Computed values

Q: What does r2SCAN meta-GGA give for the P-doped Σ3 (112)[1-10] symmetric tilt grain boundary of fcc Ir (solute in interstitial positions, 2.76 per nm² of boundary area)?
A: The closest P-Ir approach is 2.22 angstrom, the net atomic charge of the P solute from Bader analysis is 0.35 e and the extra boundary-normal displacement of the grains compared with the clean boundary (positive = expansion) is 0.27 angstrom.

Task: estimate the ωB97X-D3(BJ) result for gaseous RhBr(CO)3⁺ (doublet, cation of: bromotricarbonylrhodium).
Answer: zero-point energy correction 0.700 eV, lowest vibrational frequency in the harmonic approximation 50 1/cm and max. harmonic vib. freq. 2340 1/cm

Task: estimate the HSE06-D3(BJ)//r2SCAN+rVV10 result for the reaction Al* + 3 F* + 3 Hhfac(g) → Al vacancy + Al(hfac)3(g) + 3 HF(g) at a top Al atom (originally bonded to 5 F) on AlF3 in the amorphous phase (1.39 nm² supercell) (remark: r2SCAN+rVV10 missed its lab check on which materials etch; one site of one small amorphous model).
Answer: ΔE_overall per atom removed 2.47 eV

Task: estimate the B2GP-PLYP-D3(BJ)//ωB97X-D3(BJ) result for gaseous RuMeCl2 (name: dichloro(methyl)ruthenium) (remark: not checked against measurements; a ground state's spin is unsure).
Answer: adiabatic ionization potential 9.01 eV

Task: estimate the transition-state theory on HSE06-D3(BJ)//r2SCAN+rVV10 result for the reaction HexSH → C6H13S* + H* (by S-H scission, opening one of the surface's Si-O bonds; HexSH = hexanethiol) on methylated amorphous SiO2 as a model for SiOCH, with 2.8 Si–CH3 nm⁻² and 1.4 OH nm⁻² (1.45 nm² supercell, gas pressure 10 Pa) (remark: r2SCAN+rVV10 missed its lab check on sticking probabilities; one patch of a glass that a learned potential made; the product can fall back, so it assumes a further step that takes 1 s; the slab may have a lower form; with estimated vibrations).
Answer: lg(r_net / s⁻¹) per site, competing pathways excluded, T = 150 °C -24.6, lg(r_net / s⁻¹) per site, competing pathways excluded, T = 250 °C -22.7, lg(r_net / s⁻¹) per site, competing pathways excluded, T = 350 °C -21.5 and lg(r_net / s⁻¹) per site, competing pathways excluded, T = 450 °C -20.5

Task: estimate the r2SCAN with semicore states result for an O atom (bonded to 2 In, 1 Ga and 1 Zn at 2.02 to 2.34 Å) in amorphous In-Ga-Zn-O (In:Ga:Zn = 2:1:1) (pristine, quenched model 6) (remark: such values missed their lab check; a learned potential made the glass).
Answer: ¹⁷O NMR quadrupolar coupling parameter C_Q 2.49 MHz

Q: What does ωB97M-V/SMD//B3LYP-D4 with no outer waters give for the aqueous half-reaction [SnF2(OH)2(H2O)2] + 2 H⁺ + 2 e⁻ ⇌ [SnF2(H2O)] + 3 H2O (remark: this method missed its lab check; the method's mean absolute error on like measurements is 0.49 V)?
A: The standard reduction potential on the SHE scale is 0.39 V.

Task: estimate the DD-PBE0 on HSE06 geometries result for the V_{In} defect in zinc-blende InP (charge -2, spin 1/2, about C3v symmetry, nucleus: P with 3 In at 2.56 Å, with the most spin).
Answer: atomic spin population (Voronoi partitioning) 0.682 electrons

Q: What does r2SCAN meta-GGA give for the Mg_{In}–V_{O} complex in bixbyite In2O3 (q = +1, 6-fold coordinated In site, host In–O bond lengths 2.13–2.23 Å) (remark: such values missed their lab check, which had only other elements)?
A: The initial-state In 3d BE shift vs. pristine bulk (one atom, 4.2 Å from defect center) is 0.06 eV.

Q: What does optB88-vdW//rev-vdW-DF2 give for CH3NC(CH2)N/NiSi2(111) (Si-terminated) (remark: the same calculation in rev-vdW-DF2 missed its lab check)?
A: The E_form (ref. CH4(g), NH3(g), H2(g)) is 3.06 eV.

Q: What does rev-vdW-DF2//r2SCAN+rVV10 give for C2H4 adsorbate on non-crystalline InGaZnO4 with an areal density of 6.9 OH groups per nm² (adsorbed without dissociation, 0.86/nm²) (remark: not checked against measurements; one small patch, and a learned potential made the glass; the surface is metastable, as it has a lower form; a bond of the surface opens)?
A: The binding energy to the surface (negative if bound) is -0.67 eV.

Task: estimate the transition-state theory on r2SCAN+rVV10 result for the reaction [C4H7O2]* + HfCp(NMe2)3 → NMe2* + [C4H7O2]Hf(C5H5)(NMe2)2* (HfCp(NMe2)3 = (cyclopentadienyl)tris(dimethylamido)hafnium) at a full inhibitor layer of butanoic acid (bound by nPrCOOH → C4H7O2* + ½ H2; 6.3 per nm²), less one molecule per cell, on pristine Ru(0001) (1.57 nm² supercell, gas pressure 10 Pa) (remark: not checked against measurements; a structure isn't fully relaxed; a surface atom is drawn up, over an unknown barrier; from a constrained structure, not a true saddle; with estimated vibrations).
Answer: log10(ν / s⁻¹) of the reaction out of the adsorbed state at 250 °C 8.4 and log10 of the forward rate constant from the adsorbed state (s⁻¹) at 250 °C -55.1

Task: estimate the RPBE//rev-vdW-DF2 result for the reaction CH3CHCH2* → CH3CHCH* + H* on Al/Co-terminated CoAl(110) (remark: not checked against measurements).
Answer: energy of reaction with all species adsorbed separately -0.21 eV

Q: What does RPBE on rescaled rev-vdW-DF2 geometries give for Pt in place of one Pd atom in the top plane of the Pd(111) surface (remark: the same calculation in rev-vdW-DF2 missed its lab check on pure metals)?
A: The E_f(Pt_Pd) with respect to solid Pt and Pd is 0.00 eV and the E_segr from a like site at 4.5 Å depth to this site (negative if exothermic) is 0.09 eV.

Q: What does ωB97M-V/SMD//B3LYP-D4 give for intermediate IM2 in the attack of HF on SiH2(OH)-SnH3 (a molecular model of SiGeSn) leading to Si–Sn cleavage in water (3 further explicit waters, etchant at 1 mol/L, associative path; at this point: adduct)?
A: The Si(central)–Sn(leaving) Wiberg index is 0.95, the partial charge on the central Si from IAO population analysis is 0.84 e, the IAO atomic charge on the departing Sn atom is 0.46 e and the Si-F Wiberg bond order (new bond) is 0.49.

Task: estimate the RPBE on rescaled r2SCAN geometries result for a freestanding 0.41 nm (11-20) film of Os in P63/mmc (conduction along [0001] at 300 K, 3 atomic planes thick) (remark: not checked against measurements; functionals differ widely on its moments).
Answer: ballistic conductance per unit width G/W 8.00 G₀/nm, ballistic conductance per unit cross-sectional area 1.50 ×10¹⁵ S/m², (G_bal/A)/(G_bal/A)_bulk 1.06 and conductivity ratio σ/σ_bulk assuming equal, constant relaxation times 0.530